[DFT (PBEsol)] MgHg₂ZnSe₄ (magnesium mercury zinc selenide) in Pmm2 (remark: doubtful: the gap is so narrow that the bands may be crossed or inverted): computed band gap = 0.10 eV
[HSE06 hybrid DFT] Cs₂NaPb₃I₉ (cesium sodium lead iodide) in P3̄m1: computed smallest direct gap = 2.011 eV
[r2SCAN meta-GGA] ordered Hf₀.₈Zr₀.₂N in I4/m, (001)-plane biaxial strain: +0.8%: density of electronic states g(E) within roughly 0.2 eV on either side of the Fermi level = 0.304 states/eV per atom, energy relative to the unstrained structure = 2.880 meV atom⁻¹, average in-plane stress (σxx + σyy)/2 (tensile > 0) = 5.170 GPa
[LAK] ordered Ta₀.₅Nb₀.₅S₂ in P6̄m2 (remark: doubtful: it includes the strain energy of another functional's geometry): E_form = -1.15 eV per atom